compound & space group & case & functional & remark & calculated energy gap [eV] \\
\hline
SrPbSn$_{2}$O$_{6}$ & R3 & uniaxially strained by -1.6% along [0001] & rMGGAC & doubtful: the run may have ended in a false, metastable or unconverged electronic or spin state & 2.81 \\
LiZn$_{2}$ScO$_{4}$ & I$\bar{4}$2m & using the LiZn$_{2}$AlO$_{4}$ cell parameters & AM05 & - & 2.94 \\